Formula & Space group & System & Functional & Remark & Result \\
\hline
monoclinic Co$_2$VHfB$_6$ & C2/m & - & MACE-MPA-0 (machine-learned potential) & - & shear modulus (Hill average) 170.8 GPa; Young's modulus (Hill average) 428.6 GPa; Poisson's ratio (Hill average) 0.255; longitudinal speed of sound in a polycrystal 8.015 km/s; transverse speed of sound in a polycrystal 4.599 km/s; elastic Debye temperature 745.9 K \\
rhombohedral MoNbSe$_4$ & R3m & at 8 GPa & GFN1-xTB (tight binding) & - & density of states within about 0.4 eV of the Fermi level 0.543 states/eV per atom \\
Co2Cu5Ni5 & C2/m & - & EAM (force field) & - & shear modulus (Hill average) 72.72 GPa; Young's modulus (Hill average) 188.8 GPa; Poisson's ratio (Hill average) 0.298; longitudinal speed of sound in a polycrystal 5.320 km/s; transverse speed of sound in a polycrystal 2.854 km/s; elastic Debye temperature 422.8 K \\
hexagonal Al$_3$CuNiPdY$_3$ & P-6 & - & SevenNet-0 (machine-learned potential) & - & shear modulus (Hill average) 16.71 GPa; Young's modulus (Hill average) 47.13 GPa; elastic constant C11 113.7 GPa; elastic constant C12 73.34 GPa; elastic constant C13 81.54 GPa; elastic constant C33 90.73 GPa \\
tetragonal CBrN & P4/nmm & - & vdW-DF3-opt1 & - & volume 21 Å³/atom \\
hexagonal Co$_5$Zr & P6/mmm & - & HSEsol & - & density of states within about 0.2 eV of the Fermi level 0.459 states/eV per atom; spin polarisation near the Fermi level -19.00 %; largest spin moment on one atom 1.982 μB \\
ZrScC4 & P6/mmm & on the lattice of ZrScB4 & LAK & - & density of states within about 0.2 eV of the Fermi level 0.332 states/eV per atom \\
hexagonal ReTe$_2$ & P-6m2 & - & optB88-vdW & doubtful: it includes the strain energy of another functional's geometry & formation energy 0.3 eV/atom \\
trigonal ReCl$_6$ & P-31m & - & r²SCAN+rVV10 & - & volume 24 Å³/atom \\
cubic TiS$_2$ & - & -1.6% uniaxial strain along [001] & PET-MAD-S 1.6 (machine-learned potential) & - & energy relative to the unstrained cell 1.122 meV/atom; uniaxial stress, positive in tension -1.151 GPa \\
tetragonal CdAgCsS$_2$ & I-4m2 & - & SevenNet-0 (machine-learned potential) & without LO-TO splitting & highest zone-center phonon 227 cm-1 \\
monoclinic BiSn$_2$Pd$_8$ & C2/m & +1.6% uniaxial strain along [100] & HSE & - & volume 17 Å³/atom \\